DFT results

1. NiSnBi, slab cut parallel to the (11$\bar{2}$0) plane, approximately 8 Å thick, indexed in the ordered unit cell, with In on the outermost Sn sites: HSE06 hybrid DFT DOS within ~0.2 eV of E$_F$ 0.534 states/eV per atom
2. (010)-oriented Al$_2$Cu surface [#11], t$_{film}$ = 9.7 Å: r2SCAN+D4 specific surface energy 1.26 J/m2
3. Cu$_2$ZrS$_3$ [#11], 2D sheet, 3 ML: DFT-LDA E$_{vac}$ − E$_{CBM}$ 4.99 eV
4. La$_4$AgGa [#124], Ca at the La position (Ca$_{La}$), 1 of 16 replaced: r2SCAN meta-GGA a-axis lattice constant 7.860 Å, c lattice constant 5.901 Å, mean dopant-site bond length (CN = 11) 3.624 Å, change in average atomic volume 1.457 %